fluorinated monoclinic HfO2(-111) surface (18.3 F/nm²), N atom (bonded to 2 C and Hf, and to Hf of the surface; N-C 1.47 to 1.48 Å, N-Hf 2.30 Å, N-surface Hf 2.45 Å) of intact adsorbed Hf(NMe2)4, coverage 0.76 per nm² / r²SCAN+rVV10 (remark: the surface is metastable, as it has a lower form; a bond of the surface opens) / perpendicular height above the outermost heavy atom of the adsorbate-free substrate: 0.8 Å
symmetric Σ7 (321)[-111] tilt grain boundary in RuAl (CsCl structure) decorated with Ru on Al sites, 1.0 solute atoms per nm² / PBEsol (remark: not checked against measurements) / ΔE_seg, most stable site, referenced to the like site in bulk RuAl (negative for binding): -0.67 eV
amorphous SiBCN with 8% H (modelled as Si28B24N54C8H10), reaction B-N + H2 → B-H + H-N of one molecule with one B-N bond, at one 1.46 Å bond picked for a low transition state, with the attacked B bonded to 1 N and 2 C, and the leaving N to 1 B and 2 Si at angles of 98° and 130° to the bond / r²SCAN+rVV10 (remark: this method missed its lab check on reaction energies; the glass is a bond-switching model; this glass's gap and easiest reactions may be those of defects; the attacked bond doesn't fully break) / Δ_rG at 25 °C and gas partial pressures of 1 bar each: -0.02 eV / Δ_rG at 400 °C and gas partial pressures of 1 bar each: 0.49 eV / Δ_rG at 900 °C and gas partial pressures of 1 bar each: 1.20 eV
w-Al0.67Sc0.33N(0001) capacitor (Al(111) electrodes, shorted, V = 0), 6 cation planes thick, ordered alloy with zigzag chains of the rarer cation, fcc Al strained to fit the film, abrupt single-domain model / RPBE on r²SCAN+rVV10 geometries (remark: not checked against measurements; the film is so thin that its interfaces distort its middle; an electrode reconstructed) / normal component of the electric field within the film (negative if directed against the polarisation): 1.4 MV/cm
TiB (Pnma), r2SCAN structure, axes b < c < a / LAK + Boltzmann transport with a constant relaxation time (remark: the same calculation in r2SCAN missed its lab check on Hall coefficients for a constant mean free path; so anisotropic that a polycrystal's value can lie far from the mean) / initial slope dρ_H/dB of the ordinary Hall resistivity for B ∥ a at 295 K (negative if electron-like): 0.439 ×10⁻¹⁰ m³/C / weak-field ordinary Hall coefficient at 295 K with the magnetic field along the b axis: 2.26 ×10⁻¹⁰ m³/C / ordinary Hall resistivity per unit field ρ_H/B at 295 K for weak B along c (negative for electron-like conduction): 0.672 ×10⁻¹⁰ m³/C / direction-averaged ordinary low-field Hall coefficient R_H at 295 K (negative for electrons): 1.12 ×10⁻¹⁰ m³/C
amorphous indium gallium zinc oxide with an atomic ratio of In:Ga:Zn = 1:1:4, Zn atom (bonded to 5 O; 3.89 Å from the defect) at interstitial H (charge -1; as H on metal; nearest metals Zn at 1.6 Å, Zn at 1.8 Å, In at 2.9 Å, Zn at 3.0 Å and In at 3.3 Å) / r2SCAN (remark: such values missed their lab check; a learned potential made the glass; usually not the lowest form at this charge) / electric quadrupole interaction constant C_Q(⁶⁷Zn): -17.4 MHz / asymmetry η_Q of the quadrupole coupling tensor: 0.54
amorphous InGaZnO4, Zn atom (bonded to 5 O; to 4 O without the defect; 3.68 Å from the defect) at interstitial H (charge -1; as a hydroxyl; nearest metals Zn at 2.4 Å, Ga at 2.5 Å, Ga at 2.7 Å, Zn at 2.9 Å and Zn at 2.9 Å) / r2SCAN (remark: not checked against measurements; a learned potential made the glass; it may ionize in a larger cell; metals trap two of the electrons, and in HSE06 such forms are almost never as stable as charge +1; without the cell's charged background, about 0.2 eV higher per unit of positive charge; with the core hole its sign may differ) / ΔE_B(Zn 1s, initial state) with respect to the pristine-film Zn average: -0.19 eV / Zn 1s binding energy shift in the initial-state approximation, relative to the same atom without the defect: -0.39 eV
amorphous HfSiO4 network, reaction Si-O + H2O → Si-OH + H-O of one molecule with one Si-O bond, at one 1.65 Å bond picked for a low transition state, with the attacked Si bonded to 4 O, and the leaving O to 1 Si and 2 Hf at angles of 102° and 127° to the bond / rev-vdW-DF2 on r²SCAN+rVV10 geometries (remark: barely checked against measurements; a learned potential made the glass; other bonds change too; probably about 0.2 eV too low, to judge by coupled cluster on molecules; the search is unsure in glasses with a metal; the highest of 2 saddles; the attacked bond doesn't fully break; a higher saddle may lie on the way) / energy of the activated complex relative to the free gas and the bare glass: -0.20 eV
amorphous In-Zn oxide (In:Zn = 2:1), Zn atom (neighbours O at 1.93, 2.01, 2.03, 2.11 and 2.38 Å; H at 1.89 Å; nearest metal Zn at 2.76 Å; 1.89 Å from the defect) at interstitial H (charge 0; as H on metal; nearest metals Zn at 1.8 Å, Zn at 1.9 Å, Zn at 2.4 Å, In at 2.6 Å and In at 2.9 Å) / r2SCAN (remark: a learned potential made the glass; the structure isn't a minimum in HSE06; this form is never the stable one in HSE06) / local s spin magnetization inside the PAW sphere: -0.007 electrons / spin-up minus spin-down p occupancy of the atom's PAW sphere: -0.001 electrons / l = 2 spin population in the atom's PAW augmentation sphere: 0.053 electrons
Ru(0001) (clean surface), reaction RuO4 → RuO3* + O* at a full inhibitor layer of HCOOH (bound by HCOOH → CHO2* + ½ H2; 7.6 per nm²), 1.57 nm² cell / optB88-vdW//r²SCAN+rVV10 (remark: not checked against measurements; other bonds change too) / final-state energy with products adsorbed, relative to reactants at infinite separation: -0.64 eV
RuI⁻ + I dissociation channel of electron attachment to an isolated RuI2 molecule / ωB97M-V//ωB97X-D3(BJ) (remark: not checked against measurements) / thermodynamic threshold energy at 0 K: 1.01 eV
cubic O3SrTi, point defect C_Ti / HSE06 (remark: the carriers may be the host's own; a charge may not be stable) / most positive stable charge state: 4 e
one Ir atom on free-standing monolayer h-BN with a 21.8° tilt boundary of pentagons and heptagons, with B-B bonds / rev-vdW-DF2 on r²SCAN+rVV10 geometries (remark: the same calculation in r2SCAN+rVV10 missed its lab check) / binding energy at the most stable site, relative to the free atom (positive = bound): 3.54 eV / E_TS − E_free atom for penetration through the sheet: -0.89 eV / energy of the lowest-energy site referenced to the adatom on the pristine sheet: -2.55 eV / saddle-point energy for permeation through the sheet, relative to an adatom on the pristine sheet: 0.10 eV
Ni2Si (100) surface (Pnma, orthorhombic), outer planes as cut: Ni/Ni/Ni/Si at depths of 0.0/0.4/1.1/1.3 Å, axes: 5.0 × 3.7 × 7.0 Å / r²SCAN+rVV10//rev-vdW-DF2 (remark: not checked against measurements) / E_surf (at mid-range chemical potentials): 2.58 J/m²
outdiffusion of atomic oxygen at the cobalt/silicon-terminated CoSi(100) surface, 1.3 O atoms/nm², from its most stable site 2.15 to 4.3 Å deep to that up to 2.15 Å deep / rev-vdW-DF2 + harmonic transition-state theory (remark: not checked against measurements; a lower route may have been missed) / decimal logarithm of the rate constant k in reciprocal seconds at 200 °C: 4.9 / decimal logarithm of the rate constant k in reciprocal seconds at 300 °C: 6.4 / decimal logarithm of the rate constant k in reciprocal seconds at 400 °C: 7.4
a free-standing (110) film of 8 cation layers cut from polar orthorhombic (Pca21) ZrO2, polar axis c, with 3 H2O taken up on each face per 37 Å² cell / one-shot HSE06 on r²SCAN+rVV10 orbitals and geometries (remark: not checked against measurements) / energy above the monoclinic bulk (space group P21/c), with H2O referenced to the free molecule at 0 K: -14.7 meV per cation / parent-crystal ΔE vs. bulk monoclinic (P21/c): 62.4 meV per cation
formation of the ReBr⁺/O⁻ ion pair in electron collisions with free ReOBr molecules / B2GP-PLYP-D3(BJ)//ωB97X-D3(BJ) (remark: not checked against measurements; includes a large, rough spin-orbit shift) / thermodynamic threshold energy at 0 K: 13.23 eV
polar orthorhombic (Pca21) ZrO2 with Ge on 9.38% of the cation sites, stress-free, one quasi-random Zr29Ge3O64 cell, uniform polarization reversal with the polar and spacer layers swapping roles / r²SCAN+rVV10 (remark: not checked against measurements; the polar phase is strongly distorted; the path passes a structure below both polar states) / ferroelectric switching barrier: 3.7 meV per formula unit
non-polar orthorhombic (Pbcn) HfO2 with Ca on 3.12% of the cation sites and compensating vacancies on 1.56% of the O sites, stress-free, one quasi-random Hf31CaO63 cell / r²SCAN+rVV10 (remark: not checked against measurements) / energy relative to the polar orthorhombic Pca2_1 phase: 86.2 meV per formula unit
C(ads) on the Si-terminated (110) face of Mo3Si, 1.5 C atoms/nm², most stable site / r²SCAN+rVV10 on rescaled rev-vdW-DF2 geometries (remark: the same calculation in rev-vdW-DF2 missed its lab check on pure metals) / adsorption energy of carbon with respect to gaseous CH4 less 2 H2 (negative values are exothermic): 2.64 eV
chlorinated rutile TiO2(110) (2.6 terminal Cl/nm², 2.6 bridging Cl/nm²), etch step *TiCl2 + *O + HF(g) + H2O(g) → *TiCl2-F + *O-H + H2O(g) (HF splitting its H-F bond over TiCl2 and O, with H2O as the proton's relay), at a site where one Ti atom starts bonded to O at 1.83, O at 1.84, O at 1.96, O at 2.01, Cl at 2.47, Cl at 2.50 Å, 1.15 nm² cell / RPBE//r²SCAN+rVV10 (remark: not checked against measurements; a barrierless path may exist; a higher saddle may lie on the way; includes the strain of a crowded layer; sensitive to the slab's thickness; the barrier may be largely the molecule's release from another site; the saddle covers only a later part of the step) / activation energy from the adsorbed state: 0.78 eV / energy of the transition state relative to the isolated reactants: 0.13 eV
isolated Co⁰–I⁰ atom pair, lowest electronic state found, relative to the separate atoms / scalar-relativistic Hartree-Fock (remark: not checked against measurements) / interatomic potential energy U(r) at r = 2.2 Å: -0.801 eV
Ta (Im-3m), in biaxial tension in (111), equal strains in the plane, free along its normal / r2SCAN / volumetric strain under a biaxial strain of 0.8%: 0.8 % / volumetric strain under a biaxial strain of 2%: 1.9 % / volumetric strain under a biaxial strain of 4%: 3.2 % / volumetric strain under a biaxial strain of 6%: 5.4 %
AlAu2Zr3 (Fd-3m, cubic), r2SCAN structure / r²SCAN + spin-orbit coupling + Boltzmann transport with a constant mean free path (remark: the same calculation in r2SCAN missed its lab check) / ordinary Hall coefficient for ω_cτ ≪ 1 at 295 K (R_H < 0 for electrons): 7.29 ×10⁻¹⁰ m³/C